Simulation summary

MACE-MPA-0 (machine-learned potential) predicts that Cd1 Eu3 O4 (Pm-3m) has a bulk modulus B of 96 GPa.
r2SCAN predicts that C1 N4 Nb5 (R-3m) (at a pressure of 10 GPa) has a volumetric change of -2.969 %.